First-principles data

| Crystal | Symmetry | Theory | Remark | Formation energy [eV per atom] |
|---|---|---|---|---|
| monoclinic molybdenum chromium antimonide (MoCrSb4) | No. 10 | PET-OMat-S (machine-learned potential) | - | 0.16 |
| orthorhombic W2IrAg intermetallic | No. 25 | revTPSS | - | 0.24 |
| monoclinic scandium aluminum nitride (ScAlN2) | No. 12 | vdW-DF | doubtful: it includes the strain energy of another functional's geometry | -1.73 |
| rhombohedral PbSiSb2 | No. 160 | PET-OMAD-S (machine-learned potential) | doubtful: it includes the strain energy of another functional's geometry | 0.26 |